| formula | symmetry | case | functional | remark | result | expt. |
|---|---|---|---|---|---|---|
| ZrTi2VC4 | Pmmm | - | PBE | - | length of lattice vector a 3.097 angstrom; lattice parameter b 4.415 angstrom; unit cell dimension c 6.210 angstrom | - |
| orthorhombic distrontium cuprate | Immm | (010) facet, 7.8 Å film | PBE | - | ionization potential 3.61 eV | - |
| germanium telluride | - | (11-20)-cut slab, about 10 Å thick | LDA | - | ionization potential 4.97 eV | - |
| monoclinic zinc tungstate | P2/c | (001) facet, 10.0 Å film | rVV10 | doubtful: it includes the strain energy of another functional's geometry | surface energy σ 1.24 J m⁻² | - |
| PtNiGe2 | Pmn21 | - | PBE | - | volume 15.4 Å³ per atom | - |
| Al6TeSe3S2 | - | freestanding sheet | r²SCAN+D4 | doubtful | ionization potential 6.07 eV | - |
| monoclinic ordered Ge0.8Si0.2 | C2/m | - | HSEsol | - | theoretical energy band gap 0.93 eV | Ge0.8Si0.2 (alloy, Fd-3m): band gap 0.86 eV (single crystal) |
| trigonal MoNiP2 | P-3m1 | neutral P-on-Mo antisite defect (P_{Mo}), under +0.8% of biaxial strain in the (0001) plane (on the ordered crystal's own axes), 36-atom cell | PBEsol | - | average outward breathing displacement of the defect's nearest neighbours -0.044 angstrom; greatest distance moved by any host atom 0.131 angstrom | - |
| tetragonal NaGa4 | I4/mmm | Zr incorporated on the Na sublattice (Zr_{Na}), 1 in 5 | PBEsol | - | substitution energy 0.45 eV | - |
| B2 iron rhodium | Pm-3m | (110) facet, 6.3 Å film | PBEsol | - | vacuum work function 4.98 eV | - |
| chalcopyrite zinc germanium arsenide | - | (110) facet, 6.1 Å film | PET-OMat-S (machine-learned potential) | - | surface energy σ 0.57 J m⁻² | - |
| orthorhombic ordered NiGe0.5Si0.5 | Pmc2_1 | - | BLYP | - | density of states within about 0.2 eV of the Fermi energy 0.278 states/eV per atom | - |
| Mg6SiSn2 | Immm | - | HSE06 | doubtful: the step to a band edge, which was taken from another method's bands, may not hold here | theoretical energy band gap 0.41 eV | - |
| orthorhombic CdSn3O4 | Amm2 | freestanding sheet, 2 layers | PBE+D3(BJ) | doubtful | ionization potential 4.88 eV | - |
| trigonal SnGeSi | P3m1 | - | optB86b-vdW | - | density of states within about 0.2 eV of the Fermi energy 0.051 states/eV per atom | - |
| indium vanadate-V | - | (010) facet, 5.7 Å film | PBE | - | nearest-neighbor distance averaged over all atoms 1.800 angstrom; z_max − z_min of the slab's atomic positions 4.718 angstrom; minimum atomic pair distance r_min 1.712 angstrom | - |
| rhombohedral ordered AlIn0.5Ga0.5O3 | R3 | - | PBEsol | - | volume 9.7 Å³ per atom | - |
| rock-salt ZrN | Fm-3m | (001) surface, 13.7 Å film | PBEsol | - | nearest-neighbor distance averaged over all atoms 2.223 angstrom; z_max − z_min of the slab's atomic positions 11.49 angstrom; minimum atomic pair distance r_min 2.130 angstrom | - |
| orthorhombic Ti2NbN3 | Immm | neutral missing N atom (V_{N}) (site 2 of 2), 30-atom cell, from the pure elements | PET-MAD-S 1.6 (machine-learned potential) | - | defect formation energy 1.89 eV | - |
| tetragonal SnPbGe2Se4 | P4/mmm | - | optB88-vdW | - | volume 26.9 Å³ per atom | - |
| 6H-silicon carbide | P6_3mc | - | mBJ | - | theoretical width of the largest electronic gap close to E_F 2.964 eV; theoretical HOMO-LUMO energy gap ΔE_HL 2.964 eV | band gap 2.86 eV (α (mainly 6H), 298 K) |
| half-Heusler magnesium silver antimonide | - | (110) facet, 9.2 Å film | PBEsol | - | vacuum work function 4.05 eV | - |
| tetragonal Hf2Ag | I4/mmm | - | SevenNet-l3i5 (machine-learned potential) | - | volume 20.8 Å³ per atom | - |
| B20 CoGe | P213 | Fe substituting for Co, 1 in 16 | PBE | - | substitution energy 0.25 eV | - |
| Si8GeC7 | Pm | - | GFN1-xTB (tight binding) | doubtful: the cell and its end members may not have kept one structure | E_mix (ref. SiGe and SiC, both Pm) 30.04 meV/atom | - |
| tetragonal ordered Hf0.5Zr0.5O2 | I4_1/a | (110) facet, 5.4 Å film | WC | doubtful: it includes the strain energy of another functional's geometry | surface energy σ 1.86 J m⁻² | - |
| tantalum nitride | - | (11-20)-cut slab, about 7 Å thick | LDA | - | length of lattice vector a 2.848 angstrom; lattice parameter b 5.029 angstrom; nearest-neighbor distance averaged over all atoms 2.121 angstrom; thickness excluding van der Waals radii 5.668 angstrom | - |
| tantalum disulfide | - | freestanding sheet | rSCAN | - | vacuum work function 5.19 eV | - |
| AlN | - | (10-10) film, about 8 Å thick | r2SCAN | - | ionization potential 5.86 eV | - |
| orthorhombic YFeNi2Pt2 | Amm2 | - | PBEsol | - | net magnetic moment μ 0.58 μ_B/atom | - |
| orthorhombic RhIrO4 | Cmmm | neutral N interstitial (N_{i}), 24-atom cell | PBE | - | greatest distance moved by any host atom 1.214 angstrom | - |
| PdAu3 | C2/m | - | PBE | - | volume 17.2 Å³ per atom | - |